Calculated properties

| Crystal | Space group | Method | CBM effective mass [m_e] |
|---|---|---|---|
| HoMo2SbO9 | C2/c | DFT-r2SCAN | 2.70 |
| Sr4Ti3MoO12 | C2/m | r²SCAN+U | 0.75 |